DFT results

HSE run on InPbBi (space group Pnma) (remark: doubtful: it includes the strain energy of another functional's geometry) finished: formation energy = 0.0 eV atom⁻¹
TM run on Fe5CoNi (space group No. 160) (remark: doubtful: it includes the strain energy of another functional's geometry) finished: formation energy = 0.1 eV atom⁻¹
HSE run on SrCd2H6 (space group No. 12) finished: formation energy = 0.0 eV atom⁻¹
GGA-PBEsol run on YbPt5 (space group Cm) finished: formation energy = -0.5 eV atom⁻¹
rev-vdW-DF2 run on CdCu2ZnO4 (space group Imm2) finished: formation energy = -0.8 eV atom⁻¹
GGA-PBEsol run on CaO6I2 (space group No. 15) finished: formation energy = -1.2 eV atom⁻¹; vs experiment: CaO6I2 (P21/c): formation enthalpy -239.6 kcal/mol (298 K)
r2SCAN+rVV10 run on CaVSe3 (space group Pnma) finished: formation energy = -1.3 eV atom⁻¹
AM05 run on YCr2Si2 (space group No. 139) (remark: doubtful: it includes the strain energy of another functional's geometry) finished: formation energy = -0.5 eV atom⁻¹
rev-vdW-DF2 run on SnZnHf2O6 (space group R3) finished: formation energy = -2.7 eV atom⁻¹
LDA run on CdAg2C2O6 (space group No. 147) (remark: doubtful: it includes the strain energy of another functional's geometry) finished: formation energy = -1.1 eV atom⁻¹
MS-PBEl run on LaAuAl (space group No. 187) finished: formation energy = -0.8 eV atom⁻¹
HSE run on ZrTi2Pd5 (space group Imm2) (remark: doubtful: it includes the strain energy of another functional's geometry) finished: formation energy = -0.8 eV atom⁻¹